Calculated properties

ZnPbS2 (R-3m, no. 166); DFT (PBE); formation energy -0.46 eV/atom
PbGe2WO8 (Cmm2); DFT-LDA (remark: doubtful: it includes the strain energy of another functional's geometry); formation energy -1.84 eV/atom